ordered Mg1.5Zn0.5PbS2Se (P1), -0.75% isotropic strain within the (001) plane by HSE06 → volume 26.4 Å3/atom
Ba2AgCd4Al3 (P-4m2) by r2SCAN → mass per unit volume 5.806 g/cm3, average nearest-neighbor distance 2.950 Å, unit-cell edge length a 4.846 Å, lattice constant c 11.12 Å, d_avg (Cd site to first-shell neighbours) 2.797 Å
La2Sc2In2O (I4/mmm) by SevenNet-l3i5 (machine-learned potential) → G_Hill 15.67 GPa, Hill Young's modulus EH 43.48 GPa, elastic stiffness coefficient c11 86.82 GPa, elastic stiffness coefficient c12 68.65 GPa, elastic stiffness coefficient c13 46.71 GPa, elastic stiffness coefficient c33 84.29 GPa
BaLaS2Cl (P4/nmm) by PET-MAD-S 1.6 (machine-learned potential) → G_Hill 21.14 GPa, Hill Young's modulus EH 53.95 GPa, elastic stiffness coefficient c11 71.47 GPa, elastic stiffness coefficient c12 34.92 GPa, elastic stiffness coefficient c13 22.37 GPa, elastic stiffness coefficient c33 62.12 GPa
Pb4SnSe2Te3 (Imm2), +4.5% isotropic strain within the (010) plane by LAK → volume 38.9 Å3/atom
ordered Zn0.5Hg0.5S0.25Se0.75 (R3m) by Stillinger-Weber (force field) → bulk modulus B 65 GPa
MnTeO3 (P2_1/c) by PBEsol (remark: not the ground state; doubtful) → effective mass of electrons 2.03 m₀
La2Ni4CoSi3 (P-4m2) by r2SCAN → volume 16.0 Å3/atom
RbYbSe2 (R-3m), +1% biaxial strain in the (0001) plane by r2SCAN (remark: 4f levels left out) → strain-induced change in total energy 1.604 meV atom⁻¹
Pb8S3O2SeTe2 (Pmm2) by TM (remark: doubtful) → 589 nm extinction coefficient 1.784
Ga4AlP5 (R3m), +2.4% biaxial strain in the (0001) plane by LDA → theoretical bandgap energy 1.06 eV
FeCoPtPd (Pmmm) by LDA → net magnetization 1.34 μB per atom
ordered Zr2PtZn0.75Hg0.25 (Immm) by LDA → density of states within about 0.4 eV of the Fermi energy 0.957 states/eV per atom
Mn2Fe3Pt2Co (Pmm2) by PBEsol+DMFT → maximum long-time d-shell magnetic moment in the paramagnetic phase 3.530 Bohr magnetons, largest instantaneous d-electron local moment 3.698 Bohr magnetons
ordered Sn0.625Si0.375 (P-4m2) by PBEsol → formation energy per atom 0.13 eV/atom
NbRh (Pmma) by HSE06 (remark: doubtful: it includes the strain energy of another functional's geometry) → formation energy per atom -0.53 eV/atom
NiPtTe10 (C2/m), +1% biaxial strain in the (001) plane by SevenNet-l3i5 (machine-learned potential) → volume 30.1 Å3/atom
NiPt2Cu3 (Pmmm) by PBEsol → unit-cell edge length a 2.677 Å, unit-cell parameter b 3.545 Å, lattice constant c 7.922 Å, mass per unit volume 14.12 g/cm3, average nearest-neighbor distance 2.558 Å
Be3HgTe4 (P-43m) by PBEsol → effective mass of electrons 0.14 m₀
Rh3Ga (Fm-3m) by LDA → net magnetization 0.00 μB per atom
ordered Cd0.2Hg0.4Zn0.4Se (R3m) by r²SCAN+D3(BJ) (remark: doubtful: the gap is so narrow that the bands may be inverted) → effective mass of electrons 0.04 m₀
Co3Ag2Cu (C2/m) by r2SCAN → net magnetization 0.92 μB per atom
D023 Pd3In, -1% isotropic strain within the (001) plane by r2SCAN → strain-induced change in total energy 1.258 meV atom⁻¹, mean in-plane stress (negative in compression) -1.230 GPa
Ti3GaN2 (P63/mmc), at 10 GPa by r2SCAN → unit-cell edge length a 2.950 Å, lattice constant c 17.86 Å, mass per unit volume 5.952 g/cm3, average nearest-neighbor distance 2.164 Å, smallest first-neighbour distance of gallium 2.707 Å, longest Ga–neighbour distance in the first coordination sphere 2.950 Å
HfZrCoSi2 (I-4m2) by PBEsol+DMFT → maximum long-time d-shell magnetic moment in the paramagnetic phase 0.526 Bohr magnetons, largest instantaneous d-electron local moment 1.507 Bohr magnetons, quasiparticle mass enhancement factor m*/mb 1.402
PbBPO5 (P3121), +2.4% biaxial strain in the (10-10) plane by LAK → median energy of optical excitations 10.59 eV
ZrPd8 (I4/mmm) by EAM (force field) → G_Hill 34.52 GPa, Hill Young's modulus EH 96.29 GPa, elastic stiffness coefficient c11 215.2 GPa, elastic stiffness coefficient c12 104.7 GPa, elastic stiffness coefficient c13 139.9 GPa, elastic stiffness coefficient c33 172.2 GPa
RuPt2CoGe2 (P-6m2) by MACE-MPA-0 (machine-learned potential) → lowest zone-center optical phonon frequency (negative if imaginary) 49.33 cm⁻¹
Zr2PdLi3Al2 (P3m1) by SOGGA → formation energy per atom -0.12 eV/atom
Pb5SnS5Se (Pm) by MS-PBEl → volume 27.2 Å3/atom
C26H26Br2N2S3 (P-1) by DSH → theoretical Eg (direct) 2.055 eV
ZnZr3C2 (P6_3/mmc) by r2SCAN → mass per unit volume 6.358 g/cm3, average nearest-neighbor distance 2.410 Å, unit-cell edge length a 3.335 Å, lattice constant c 19.69 Å, avg. NN distance at the Zn site (12 neighbors) 3.172 Å